Computed values

- decomposition of chemisorbed or physisorbed CH₃NH₂ to surface-bound CH₃NH and H on Co/Si-terminated CoSi(100): optB88-vdW//rev-vdW-DF2 (remark: the same calculation in rev-vdW-DF2 missed its lab check) energy barrier for the surface reaction from the adsorbed initial state 1.19 eV, transition-state energy referenced to the vapour-phase reactant -0.26 eV
- breakdown of Mo(CH₃)F₅ already adsorbed on molybdenum (321) into MoF₅* and CH₃*: r2SCAN+rVV10//rev-vdW-DF2 (remark: the same calculation in rev-vdW-DF2 missed its lab check; further bonds break past the saddle) energy barrier for the surface reaction from the adsorbed initial state 0.00 eV